## H impurity at the Σ5 (210)[001] symmetric tilt grain boundary in face-centered cubic Cu, most favorable interstitial site, 1 solute per 0.86 nm² of boundary
r2SCAN results
remark: this method missed its lab check
segregation energy from an interstitial site in bulk Cu (negative if bound): -0.28 eV